MACE-MPA-0 (machine-learned potential) run on rhombohedral O₆ScY₃ [R3̄, rhombohedral] finished: ΔE_f = -3.71 eV/atom
RPA@r2SCAN run on hexagonal SiS₂ (silicon disulfide) [P6₃/mmc, hexagonal] finished: ΔE_f = -0.28 eV/atom [experiment: SiS2 (Ibam): formation enthalpy = -250.6 kJ/mol, or -0.8658 eV/atom (298 K)]
optPBE-vdW run on K2LiBi [Cmcm] finished: ΔE_f = -0.49 eV/atom
SevenNet-0 (machine-learned potential) run on orthorhombic B₄CoNi₇ [Amm2, orthorhombic] finished: ΔE_f = -0.30 eV/atom
RPA@r2SCAN run on tetragonal Cr₅V₃ [P4/mmm, tetragonal] finished: ΔE_f = -0.07 eV/atom
BEEF-vdW run on orthorhombic Co₂FePt₅ [Cmmm, orthorhombic] (remark: doubtful: it includes the strain energy of another functional's geometry) finished: ΔE_f = -0.08 eV/atom
PBEsol+D3(BJ) run on cubic Li₃PO₄ (lithium phosphate) [P4̄3m, cubic] finished: ΔE_f = -2.42 eV/atom [experiment: Li3PO4 (lithiophosphatite): formation enthalpy = -2092 kJ/mol (298 K)]
WC run on triclinic Ag₄S₆SeTe [P1, triclinic] (remark: doubtful: it includes the strain energy of another functional's geometry) finished: ΔE_f = -0.02 eV/atom
PBEsol run on trigonal C₃Si₂Sn₇ [P3m1, trigonal] finished: ΔE_f = 0.49 eV/atom
PBEsol run on tetragonal Ga₄HgInTe₈ [P4̄2m, tetragonal] finished: ΔE_f = -0.23 eV/atom
MACE-MPA-0 (machine-learned potential) run on tetragonal EuGe₃Pt [I4mm, tetragonal] finished: ΔE_f = -0.67 eV/atom
PBEsol run on Fe6GeSn [P4/mmm] finished: ΔE_f = -0.05 eV/atom
SCAN+rVV10 run on BAl3AsSb3 [P3m1] finished: ΔE_f = 0.16 eV/atom
TM run on hexagonal CeFSe [P6₃/mmc, hexagonal] (remark: doubtful: it includes the strain energy of another functional's geometry) finished: ΔE_f = -2.94 eV/atom
LDA run on rhombohedral BiGeSe₃ [R3̄, rhombohedral] finished: ΔE_f = -0.30 eV/atom
r2SCAN+D3(BJ) run on hexagonal InSeBr (indium selenide bromide) [P6₃mc, hexagonal] finished: ΔE_f = -0.93 eV/atom